Within HSE06, Pu₄AsP₃ [Pm-3m, cubic] is found to have a density of states within about 0.4 eV of the Fermi energy of 0.390 states/eV per atom, a spin polarization ratio near the Fermi energy of 83.38 % and a largest atomic spin magnetic moment of 4.762 Bohr magnetons.

Neutral antisite platinum on the nickel sublattice (Pt_Ni) (site 1 of 4) in Fe₆CoPtNi₄ [Cm, monoclinic] (periodic cell with 36 atoms) was studied in HSE06, where its density of states within about 0.4 eV of the Fermi energy equals 0.344 states/eV per atom, its spin polarization ratio near the Fermi energy equals -37.03 %, its total spin moment per cell equals 70.61 Bohr magnetons and its largest atomic spin magnetic moment equals 3.379 Bohr magnetons.

Within r²SCAN, oxygen-site chlorine (Cl_O) in AgCd₂GaO₄ [I-42m, tetragonal] (1 out of 16) is found to have a density of states within about 0.4 eV of the Fermi energy of 0.050 states/eV per atom.

Within r²SCAN, neutral antisite platinum on the cobalt sublattice (Pt_Co) (site 1 of 2) in Co₄PtNi₃ [Pmma, orthorhombic] (periodic cell with 32 atoms) is found to have a density of states within about 0.4 eV of the Fermi energy of 0.834 states/eV per atom, a spin polarization ratio near the Fermi energy of -68.04 %, a total spin moment per cell of 39.71 Bohr magnetons and a largest atomic spin magnetic moment of 2.060 Bohr magnetons.

Within r²SCAN, vanadium(III) fluoride [Pm-3m, cubic] is found to have a density of states within about 0.4 eV of the Fermi energy of 0.608 states/eV per atom, a spin polarization ratio near the Fermi energy of 100 % and a largest atomic spin magnetic moment of 1.660 Bohr magnetons.

Within r²SCAN, selenium-site phosphorus (P_Se) (site 1 of 4) in TaMoS₂Se₂ [P3m1, trigonal] (1 out of 12) is found to have a density of states within about 0.4 eV of the Fermi energy of 0.450 states/eV per atom.

La substituting for Sc (14-fold site) in Sc3CAs [Cmcm] (16.7% La) was studied in HSE06, where its density of states within about 0.4 eV of the Fermi energy equals 0.572 states/eV per atom.

Within PBEsol, tin-site arsenic (As_Sn) in Cu₂SnTe₃ [Cm, monoclinic] (1 out of 5) is found to have a density of states within about 0.4 eV of the Fermi energy of 0.275 states/eV per atom.

Within HSE06, Y₄AsPSe₂ [P2/m, monoclinic] is found to have a density of states within about 0.4 eV of the Fermi energy of 0.273 states/eV per atom.

Cu14ZnGe [Amm2] was studied in SG4, where its density of states within about 0.4 eV of the Fermi energy equals 0.310 states/eV per atom.

Tungsten-site vanadium in B2 WMo (1 out of 16) was studied in r2SCAN+SOC, where its density of states within about 0.4 eV of the Fermi energy equals 0.490 states/eV per atom.

Gallium-site chromium (Cr_Ga) in Ti₂GaN [P6₃/mmc, hexagonal] (1 out of 8) was studied in r2SCAN+rVV10, where its density of states within about 0.4 eV of the Fermi energy equals 0.422 states/eV per atom, its spin polarization ratio near the Fermi energy equals -3.36 %, its total spin moment per cell equals 3.144 Bohr magnetons and its largest atomic spin magnetic moment equals 3.541 Bohr magnetons.